Calculated properties

Q: What does RPBE//r2SCAN+rVV10 give for the reaction Cl(g) → Cl(surface) on copper (111) surface, bare before adsorption, with 4.6 × 10¹⁴ Cl atoms/cm² adsorbed (cell area 0.66 nm²) (remark: r2SCAN+rVV10 missed its lab check)?
A: The average reaction energy from zero to this coverage is -2.78 eV.

Task: estimate the HSE06//r2SCAN+rVV10 result for the reaction O(surface) + F2(g) → 2 F(surface) + 1/2 O2(g) on initially bare monoclinic HfO2(-111), after replacing 1.5 O per nm² by 2 F each (1.31 nm² cell) (remark: not checked against measurements).
Answer: average reaction energy from zero to this coverage -5.47 eV

Task: estimate the rev-vdW-DF2//r2SCAN+rVV10 result for the reaction O(surface) + F2(g) → 2 F(surface) + 1/2 O2(g) on initially bare anatase TiO2(101), after replacing 7.8 O per nm² by 2 F each (1.16 nm² cell) (remark: not checked against measurements; a rebuilt layer, which a real surface needn't reach).
Answer: average reaction energy from zero to this coverage -4.11 eV

Task: estimate the rev-vdW-DF2//r2SCAN+rVV10 result for the reaction 1/2 H2(g) → H(surface) on iridium (111) surface, bare before adsorption, with 15.7 × 10¹⁴ H atoms/cm² adsorbed (cell area 0.76 nm²) (remark: r2SCAN+rVV10 missed its lab check).
Answer: average reaction energy from zero to this coverage -0.34 eV and coverage-averaged reaction energy, 11.8 nm⁻² → this coverage -0.15 eV

Q: What does rev-vdW-DF2//r2SCAN+rVV10 give for the reaction OH(surface) + 1/2 F2(g) → F(surface) + 1/2 O2(g) + 1/2 H2(g) on α-cristobalite SiO2(101) with 4.9 single silanols per nm², in which 3.7 OH per nm² have been replaced by F (cell area 1.63 nm²) (remark: not checked against measurements)?
A: The average reaction energy from zero to this coverage is -0.60 eV.

Task: estimate the r2SCAN+rVV10 result for the reaction H(g) → H(surface) on clean RuAl(110) surface after uptake of 1.0 H atoms/nm² (cell area 1.00 nm²) (remark: this method missed its lab check; r2SCAN+rVV10's magnetism here may be an artefact).
Answer: average reaction energy from zero to this coverage -3.11 eV

Q: What does r2SCAN+rVV10 give for the reaction O(surface) + 2 HF(g) → 2 F(surface) + H2O(g) on rearranged form of fluorinated β-Ga2O3(010), with terminal F and bridging F, after replacing 4.4 O per nm² by 2 F each (cell area 1.37 nm²) (remark: not checked against measurements; a rebuilt layer, which a real surface needn't reach)?
A: The average reaction energy from zero to this coverage is -1.05 eV and the coverage-averaged reaction energy, 2.9 nm⁻² → this coverage is -0.87 eV.

Q: What does RPA@PBEsol//r2SCAN+rVV10 give for the reaction O(surface) + 2 HF(g) → 2 F(surface) + H2O(g) on initially clean α-MoO3(010) slab in which 10.8 oxygen atoms per nm² have each been exchanged for 2 F (cell area 1.29 nm²) (remark: not checked against measurements; a rebuilt layer, which a real surface needn't reach; the slab may be too thin)?
A: The average reaction energy from zero to this coverage is -0.13 eV.

Q: What does RPA@PBEsol//r2SCAN+rVV10 give for the reaction HF(g) → HF(surface, split or whole) on 4H-SiC(0001), with one H on each top Si atom, after adsorbing 3.1 HF per nm² (cell area 0.98 nm²) (remark: r2SCAN+rVV10 missed its lab check on metals; a rebuilt layer, which a real surface needn't reach; on the hexagonally stacked one of this polytype's two terraces)?
A: The average reaction energy from zero to this coverage is -0.81 eV.

Task: estimate the RPBE//r2SCAN+rVV10 result for the reaction O(surface) + Br2(g) → 2 Br(surface) + 1/2 O2(g) on initially clean bixbyite In2O3(111) with 0.6 O atoms per nm² each replaced by 2 Br (cell area 1.78 nm²) (remark: not checked against measurements).
Answer: average reaction energy from zero to this coverage -1.12 eV

Task: estimate the r2SCAN+rVV10 result for the reaction OH(surface) + 1/2 Br2(g) → Br(surface) + 1/2 O2(g) + 1/2 H2(g) on wurtzite ZnO(0001), hydroxylated at 5.6 bridging OH per nm², with Br substituted for 3.7 OH per nm² (cell area 1.08 nm²) (remark: not checked against measurements; the polar slab has an unscreened field).
Answer: average reaction energy from zero to this coverage 0.67 eV

Task: estimate the HSE06//r2SCAN+rVV10 result for the reaction HF(g) → F(surface) + 1/2 H2(g) on clean p(2×2)-reconstructed Ge(100) surface with asymmetric (buckled) dimers after uptake of 15.6 F atoms/nm² (cell area 1.28 nm²) (remark: r2SCAN+rVV10 missed its lab check on metals; a rebuilt layer, which a real surface needn't reach).
Answer: average reaction energy from zero to this coverage -0.45 eV

Task: estimate the rev-vdW-DF2//r2SCAN+rVV10 result for the reaction HF(g) → F(surface) + 1/2 H2(g) on molybdenum (100) surface, bare before adsorption, with 2.5 × 10¹⁴ F atoms/cm² adsorbed (cell area 0.79 nm²) (remark: r2SCAN+rVV10 missed its lab check; a rebuilt layer, which a real surface needn't reach; r2SCAN+rVV10's magnetism here may be an artefact).
Answer: average reaction energy from zero to this coverage -1.58 eV

Task: estimate the r2SCAN+rVV10 result for the reaction OH(surface) + HF(g) → F(surface) + H2O(g) on rearranged configuration of the OH-covered amorphous InGaZnO4 surface after exchange of 1.7 OH groups per nm² for F (cell area 1.16 nm²) (remark: not checked against measurements; one patch of a glass that a learned potential made).
Answer: average reaction energy from zero to this coverage -0.34 eV and coverage-averaged reaction energy, 0.9 nm⁻² → this coverage -0.31 eV

Task: estimate the RPBE//r2SCAN+rVV10 result for the reaction Br(g) → Br(surface) on initially bare Au(100), after adsorbing 0.7 Br per nm² (1.34 nm² cell) (remark: r2SCAN+rVV10 missed its lab check).
Answer: average reaction energy from zero to this coverage -1.93 eV

Q: What does HSE06//r2SCAN+rVV10 give for the reaction Cl(g) → Cl(surface) on Si(111) terminated with 1 ML Cl (one per top Si atom) and carrying an extra 6.9 Cl/nm² (cell area 1.15 nm²) (remark: r2SCAN+rVV10 missed its lab check on metals; a rebuilt layer, which a real surface needn't reach)?
A: The average reaction energy from zero to this coverage is -2.37 eV.

Task: estimate the r2SCAN+rVV10 result for the reaction S(surface) + 2 H2O(g) → 2 O(surface) + H2S(g) + H2(g) on monolayer MoS2, after replacing 5.7 S per nm² by 2 O each (1.40 nm² cell) (remark: not checked against measurements; a rebuilt layer, which a real surface needn't reach).
Answer: average reaction energy from zero to this coverage 2.48 eV and coverage-averaged reaction energy, 2.9 nm⁻² → this coverage 1.94 eV

Task: estimate the rev-vdW-DF2//r2SCAN+rVV10 result for the reaction H(g) → H(surface) on clean TiN(100) surface after uptake of 22.4 H atoms/nm² (cell area 0.71 nm²) (remark: not checked against measurements; a rebuilt layer, which a real surface needn't reach).
Answer: average reaction energy from zero to this coverage -2.37 eV

Q: What does HSE06//r2SCAN+rVV10 give for the reaction HBr(g) → HBr(surface, split or whole) on initially bare MgO(100), after adsorbing 2.8 HBr per nm² (1.41 nm² cell) (remark: not checked against measurements; a rebuilt layer, which a real surface needn't reach)?
A: The average reaction energy from zero to this coverage is -1.25 eV and the coverage-averaged reaction energy, 0.7 nm⁻² → this coverage is -1.23 eV.

Q: What does RPBE//r2SCAN+rVV10 give for the reaction O(surface) + Br2(g) → 2 Br(surface) + 1/2 O2(g) on initially clean α-Al2O3(0001) slab in which 5.1 oxygen atoms per nm² have each been exchanged for 2 Br (cell area 1.37 nm²) (remark: not checked against measurements; a rebuilt layer, which a real surface needn't reach)?
A: The average reaction energy from zero to this coverage is 0.88 eV.

Q: What does RPBE//r2SCAN+rVV10 give for the reaction OH(surface) + 1/2 Cl2(g) → Cl(surface) + 1/2 O2(g) + 1/2 H2(g) on OH-covered bixbyite-type Y2O3(111) with 3.1 nm⁻² bridge-bonded OH, after one-for-one Cl-for-OH exchange of 0.5 OH nm⁻² (cell area 1.94 nm²) (remark: not checked against measurements)?
A: The average reaction energy from zero to this coverage is 0.53 eV.

Q: What does HSE06//r2SCAN+rVV10 give for the reaction H2O(g) → O(surface) + H2(g) on O-adsorbed diamond(100) (θ = 7.9 O/nm², clean starting surface: 2×1, symmetric dimers) (cell area 1.01 nm²) (remark: r2SCAN+rVV10 missed its lab check on metals; a rebuilt layer, which a real surface needn't reach; r2SCAN+rVV10's magnetism here may be an artefact)?
A: The average reaction energy from zero to this coverage is -0.12 eV.

Task: estimate the rev-vdW-DF2//r2SCAN+rVV10 result for the reaction HBr(g) → Br(surface) + 1/2 H2(g) on platinum (111) surface, bare before adsorption, with 11.2 × 10¹⁴ Br atoms/cm² adsorbed (cell area 0.80 nm²) (remark: r2SCAN+rVV10 missed its lab check; a rebuilt layer, which a real surface needn't reach; r2SCAN+rVV10's magnetism here may be an artefact).
Answer: average reaction energy from zero to this coverage -0.58 eV

Q: What does RPBE//r2SCAN+rVV10 give for the reaction 1/2 O2(g) → O(surface) on initially bare W(110), after adsorbing 14.2 O per nm² (0.85 nm² cell) (remark: r2SCAN+rVV10 missed its lab check)?
A: The average reaction energy from zero to this coverage is -3.54 eV and the coverage-averaged reaction energy, 10.6 nm⁻² → this coverage is -3.09 eV.

Q: What does r2SCAN+rVV10 give for the reaction O(surface) + F2(g) → 2 F(surface) + 1/2 O2(g) on rearranged fluorinated m-ZrO2(-111) with surface F, after 0.8 O/nm² are each replaced by 2 F (cell area 1.33 nm²) (remark: not checked against measurements; a rebuilt layer, which a real surface needn't reach)?
A: The average reaction energy from zero to this coverage is -4.46 eV.

Q: What does r2SCAN+rVV10 give for the reaction 1/2 F2(g) → F(surface) on initially bare CoSi2(111), ending in a Si-Co-Si trilayer, after adsorbing 16.4 F per nm² (cell area 1.10 nm²) (remark: not checked against measurements; a rebuilt layer, which a real surface needn't reach; r2SCAN+rVV10's magnetism here may be an artefact)?
A: The average reaction energy from zero to this coverage is -4.19 eV and the coverage-averaged reaction energy, 12.8 nm⁻² → this coverage is -3.87 eV.

Q: What does r2SCAN+rVV10 give for the reaction Br(g) → Br(surface) on silver (100) surface, bare before adsorption, with 12.0 × 10¹⁴ Br atoms/cm² adsorbed (cell area 1.33 nm²) (remark: this method missed its lab check; a rebuilt layer, which a real surface needn't reach)?
A: The average reaction energy from zero to this coverage is -2.67 eV.

Q: What does rev-vdW-DF2//r2SCAN+rVV10 give for the reaction HF(g) → F(surface) + 1/2 H2(g) on initially bare Si0.5Ge0.5(100), with buckled dimers (p(2×2)), after adsorbing 8.2 F per nm² (cell area 1.23 nm²) (remark: r2SCAN+rVV10 missed its lab check on metals; a rebuilt layer, which a real surface needn't reach; one random arrangement of the alloy)?
A: The average reaction energy from zero to this coverage is -1.57 eV.

Task: estimate the rev-vdW-DF2//r2SCAN+rVV10 result for the reaction 1/2 F2(g) → F(surface) on initially bare NiAl(110), after adsorbing 17.3 F per nm² (0.92 nm² cell) (remark: r2SCAN+rVV10 missed its lab check; a rebuilt layer, which a real surface needn't reach).
Answer: average reaction energy from zero to this coverage -4.24 eV and coverage-averaged reaction energy, 13.0 nm⁻² → this coverage -4.16 eV

Q: What does r2SCAN+rVV10 give for the reaction HCl(g) → Cl(surface) + 1/2 H2(g) on clean InP(110) surface after uptake of 4.1 Cl atoms/nm² (cell area 1.47 nm²) (remark: this method missed its lab check on metals; a rebuilt layer, which a real surface needn't reach)?
A: The average reaction energy from zero to this coverage is -1.07 eV.

Task: estimate the RPBE//r2SCAN+rVV10 result for the reaction 1/2 H2(g) → H(surface) on aluminum (110) surface, bare before adsorption, with 26.7 × 10¹⁴ H atoms/cm² adsorbed (cell area 0.90 nm²) (remark: r2SCAN+rVV10 missed its lab check; a rebuilt layer, which a real surface needn't reach).
Answer: average reaction energy from zero to this coverage 0.10 eV and coverage-averaged reaction energy, 17.8 nm⁻² → this coverage 0.02 eV

Task: estimate the r2SCAN+rVV10 result for the reaction HCl(g) → HCl(surface, split or whole) on β-Si3N4(0001) with 6.0 NH2 and 6.0 NH per nm², after adsorbing 4.0 HCl per nm² (1.50 nm² cell) (remark: not checked against measurements).
Answer: average reaction energy from zero to this coverage -1.11 eV and coverage-averaged reaction energy, 2.7 nm⁻² → this coverage -0.91 eV